Computed values

compound & symmetry & case & method & result \\
\hline
orthorhombic CdCu$_{2}$SiSe$_{2}$S$_{2}$ & Pmn2$_{1}$ & (010) facet & r²SCAN & surface energy 0.24 J/m² \\
orthorhombic ZnIrHf & Cmcm & - & r²SCAN & volume 16.7 Å³ per atom \\
AgCu2PS4 & Pmn21 & (010) surface & r²SCAN+rVV10 & surface energy 0.36 J/m² \\
orthorhombic IrTa & Pmma & - & r²SCAN, intrinsic part, bands filled at 300 K & spin Hall conductivity in r2SCAN with the spin along its own flow 155 ħ/e S/cm; spin Hall conductivity in r2SCAN 126 ħ/e S/cm \\